## indium aluminum antimonide (In₂AlSb₃) in I4̄m2, #119
DFT (r2SCAN) results
density: 5.19 g/cm³
energy above competing phases: 10 meV/atom
cohesive energy: 2.92 eV/atom

## lead platinum telluride (PbPt₂Te₃) in P3̄m1, #164
rev-vdW-DF2 results
density: 10.38 g/cm³
energy above competing phases: -11 meV/atom
states at Fermi level: 0.52 per eV per atom

## magnesium niobium oxide (Mg₃Nb₂O₈) in C2/c, #15
r2SCAN+U results
density: 4.47 g/cm³
energy above competing phases: 6 meV/atom

## Mn-Ga compound Mn₅Ga in Cmmm, #65
DFT (r2SCAN) results
density: 6.51 g/cm³
energy above competing phases: 16 meV/atom
cohesive energy: 3.26 eV/atom
states at Fermi level: 0.51 per eV per atom

## lithium nickel vanadate in P4₃22, #95
r2SCAN+U results
density: 4.36 g/cm³
energy above competing phases: -7 meV/atom
lab value: LiNiVO4 (spinel, Fd-3m): density = 4.328 g/cm³ (X-ray density)

## yttrium mercury oxide (Y₂HgO₄) in P3̄m1, #164
DFT (r2SCAN) results
density: 6.62 g/cm³
energy above competing phases: -18 meV/atom
cohesive energy: 5.77 eV/atom

## Ca-Bi compound CaBi₂ in Cmcm, #63
DFT-PBEsol results
density: 8.50 g/cm³
energy above competing phases: -26 meV/atom
states at Fermi level: 0.32 per eV per atom

## sodium tin sulfide (Na₃Sn₄S₈) in P2/m, #10
r2SCAN+rVV10 results
density: 3.84 g/cm³
energy above competing phases: 69 meV/atom
cohesive energy: 3.56 eV/atom
states at Fermi level: 0.18 per eV per atom

## potassium terbium chloride (K₃TbCl₆) in P2₁/c, #14
DFT (r2SCAN) results
density: 2.61 g/cm³
energy above competing phases: 8 meV/atom

## Mn-Rh-Zn compound MnRhZn₆ in P4/mmm, #123
DFT (r2SCAN) results
density: 8.39 g/cm³
energy above competing phases: 4 meV/atom
cohesive energy: 2.43 eV/atom
states at Fermi level: 0.24 per eV per atom

## Zr₄C₃O in C2/m, #12
DFT (r2SCAN) results
density: 6.73 g/cm³
energy above competing phases: 6 meV/atom
cohesive energy: 7.58 eV/atom
states at Fermi level: 0.25 per eV per atom

## ZnHf₄C₂N in R3̄m, #166
DFT (r2SCAN) results
density: 12.20 g/cm³
energy above competing phases: 31 meV/atom
states at Fermi level: 0.23 per eV per atom